## orthorhombic Ni13Zn3 (space group Amm2, #38)
DFT (r2SCAN) results
shear modulus μ: 83 GPa
Young's modulus: 219 GPa

## orthorhombic AgZnInTe3 (space group C222, #21)
DFT (r2SCAN) results
shear modulus μ: 17 GPa
Young's modulus: 45 GPa

## rhombohedral LiCa4In3 (space group R32, #155)
DFT (r2SCAN) results
shear modulus μ: 24 GPa
Young's modulus: 59 GPa

## TaON (space group C2/m)
DFT (r2SCAN) results
shear modulus μ: 80 GPa
Young's modulus: 217 GPa

## tetragonal Zr5BN4 (space group I4/m, #87)
DFT (r2SCAN) results
shear modulus μ: 164 GPa
Young's modulus: 401 GPa

## orthorhombic TaNbO5 (space group Pnma, #62)
DFT (r2SCAN) results
shear modulus μ: 41 GPa
Young's modulus: 109 GPa

## monoclinic Y2Ir2Sn (space group C2/c, #15)
r2SCAN+rVV10 results
shear modulus μ: 42 GPa
Young's modulus: 113 GPa

## orthorhombic Ba2Lu2O5 (space group Ima2, #46)
DFT (r2SCAN) results
shear modulus μ: 47 GPa
Young's modulus: 122 GPa